Computed values

strontium calcium antimonide (SrCa₂Sb₂) (P3̄m1) by DFT-r2SCAN -> volume per atom 36.7 Å3/atom